Simulation summary

ordered In$_{0.5}$Al$_{0.5}$S [C2/m], $\mathrm{Cl_{S}}$ center (2-fold site), 1/16 substitution by DFT (PBEsol) → substitution energy E$_{sub}$ -0.39 eV
Sn3Si5 [Pm], Er substituting for Sn (site 1 of 3), 1 in 12 by MACE-MPA-0 (machine-learned potential) → substitution energy E$_{sub}$ 0.97 eV
Heusler Co$_2$MnGa [Fm$\bar{3}$m], $\mathrm{Cd_{Mn}}$ center, 1/8 substitution by DFT (PBEsol) → substitution energy E$_{sub}$ 1.77 eV
NbPtSi [Pnma], $\mathrm{Co_{Pt}}$ center, 1/8 substitution by DFT (r2SCAN) → substitution energy E$_{sub}$ 0.51 eV
ordered In$_{0.375}$Ga$_{0.625}$P$_{0.25}$Sb$_{0.75}$ [Pmm2], $\mathrm{S_{P}}$ center (next to 2 Ga and 2 In), 1/4 substitution by PET-OMAD-S (machine-learned potential) → substitution energy E$_{sub}$ -0.37 eV
Al2TeSe [P3m1], Cd substituting for Al (site 2 of 4), 1 in 16 by DFT (LDA) (remark: doubtful: it includes the strain energy of another functional's geometry) → substitution energy E$_{sub}$ 0.80 eV
tetragonal As3 Cs1 Zn4 [P4/mmm], Ra$_{Cs}$, 1 in every 4 substituted by DFT (PBEsol) → substitution energy E$_{sub}$ -0.59 eV
minium (Pb$_3$O$_4$), $\mathrm{Lu_{Pb}}$ center (3-fold site), 1/12 substitution by BEEF-vdW (remark: doubtful: it includes the strain energy of another functional's geometry) → substitution energy E$_{sub}$ -3.74 eV
BiTeO$_3$I [P2$_1$/c], $\mathrm{Sn_{Bi}}$ center, 1/4 substitution by MACE-MPA-0 (machine-learned potential) (remark: doubtful: it includes the strain energy of another functional's geometry) → substitution energy E$_{sub}$ 0.34 eV
Sr$_2$SnO$_4$ [P4$_2$/ncm], $\mathrm{K_{Sr}}$ center, 1/8 substitution by SevenNet-l3i5+D3(BJ) (machine-learned potential) → substitution energy E$_{sub}$ 3.96 eV
La10Ge3As3 [P-62m], Si substituting for Ge, 1 in 6 by SOGGA (remark: doubtful: it includes the strain energy of another functional's geometry) → substitution energy E$_{sub}$ 0.36 eV
Sc$_3$BSn [R$\bar{3}$m], $\mathrm{Pb_{Sn}}$ center, 1/7 substitution by DFT (r2SCAN) → substitution energy E$_{sub}$ 0.29 eV
BaSrGeSe$_4$ [P2$_1$/m], $\mathrm{Bi_{Ge}}$ center, 1/4 substitution by DFT (LDA) (remark: doubtful: it includes the strain energy of another functional's geometry) → substitution energy E$_{sub}$ 1.80 eV
zircon-type ZrSiO$_4$, $\mathrm{As_{O}}$ center, 1/32 substitution by MACE-MPA-0 (machine-learned potential) → substitution energy E$_{sub}$ 7.80 eV
Pd5AuAl6 [P2/m], In substituting for Pd (site 2 of 3), 1 in 20 by PET-OMAD-S (machine-learned potential) → substitution energy E$_{sub}$ 2.90 eV
NpIrSn [P-62m], Sb substituting for Sn, 1 in 9 by DFT (LDA) (remark: doubtful: it includes the strain energy of another functional's geometry) → substitution energy E$_{sub}$ 0.02 eV
YScPt$_4$Al$_2$ [P$\bar{6}$m2], $\mathrm{Sn_{Al}}$ center, 1/8 substitution by AM05 (remark: doubtful: it includes the strain energy of another functional's geometry) → substitution energy E$_{sub}$ 0.79 eV
ordered Cd$_{0.25}$Zn$_{0.75}$O [Pmn2$_1$], $\mathrm{Cu_{Cd}}$ center, 1/4 substitution by PET-OMat-S (machine-learned potential) → substitution energy E$_{sub}$ 1.73 eV
Sb$_2$STe$_2$ [R$\bar{3}$m], $\mathrm{As_{Sb}}$ center, 1/14 substitution by rVV10 → substitution energy E$_{sub}$ 0.40 eV
YRh2Pt [C2/m], Co substituting for Pt (site 1 of 2), 1 in 9 by DFT (r2SCAN) → substitution energy E$_{sub}$ 1.62 eV
CaB$_2$GeO$_6$ [R$\bar{3}$], $\mathrm{In_{Ge}}$ center, 1/4 substitution by DFT (r2SCAN) → substitution energy E$_{sub}$ 2.49 eV
CaPdIn [P31m], $\mathrm{Au_{Pd}}$ center (next to 3 Ca and 6 In), 1/9 substitution by DFT (LDA) (remark: doubtful: it includes the strain energy of another functional's geometry) → substitution energy E$_{sub}$ 0.23 eV
Ba$_2$MgAu$_4$Si$_3$ [P$\bar{4}$m2], $\mathrm{Al_{Si}}$ center (4-fold site), 1/12 substitution by DFT (r2SCAN) → substitution energy E$_{sub}$ -0.40 eV
HfZrTaSi$_6$ [P2], $\mathrm{Nb_{Ta}}$ center, 1/4 substitution by DFT (PBEsol) → substitution energy E$_{sub}$ -0.20 eV